Task: estimate the r2SCAN+rVV10 result for Ga on the Bi site in rhombohedral dibismuth tritelluride (No. 166).
Answer: distance from the Ga atom to its nearest neighbour, Te (charge 0) 2.69 Å and displacement of the Ga atom from the lattice site (charge 0) 0.69 Å